{"compound": "θ-TaN", "space_group": "P-6m2", "system": "Co on Ta's site next to a vacancy of Ta, in the lowest form on its migration path", "method": "RPBE", "remark": "not checked against measurements", "local moment of the impurity atom [Bohr magnetons]": 1.7, "defect-induced change in total magnetic moment [Bohr magnetons]": 2.4}
{"compound": "fcc nickel", "system": "He_i, minimum-energy geometry along the jump path", "method": "RPBE", "local moment of the impurity atom [Bohr magnetons]": 0.0, "defect-induced change in total magnetic moment [Bohr magnetons]": -0.5}